Calculations on Na3Ba3As2Bi (P-62m) (at 1.5 GPa) with r2SCAN yield a volume of 31 Å³ per atom.

Calculations on V₇Mn (I4/mmm) with PBEsol yield a volume of 13 Å³ per atom.